Compound & System & Theory & Remark & Q_Bader(Cl) [e] \\
\hline
Cl substituting for N in a stack of amorphous HfO2 sandwiched between TiN(001) electrodes & in the electrode's outer plane at interface 1, at a site bonded to 5 Ti, 8.6×10¹³ per cm² & LAK & one site in one model & -0.84 \\